gas-phase oxidative addition CuCp + NH3 → CuH(NH2)Cp / ωB97X-D3(BJ) (remark: a species has a lower, rearranged form; a species is a high-lying triplet, not what would really form) / ΔS_r(T = 298 K, P = 1 bar) -99.8 J/(mol K) / ZPE contribution to the enthalpy of reaction -11.2 kJ mol⁻¹